First-principles data

1. indium bismuth telluride In5Bi2Te [Fmm2], neutral bismuth vacancy defect (Vac_Bi), relative to the pure elements, supercell of 32 atoms: PBEsol formation enthalpy 0.74 eV
2. Na4MoN2S2 [P-1]: GAM (remark: doubtful: it includes the strain energy of another functional's geometry) formation energy per atom -0.51 eV per atom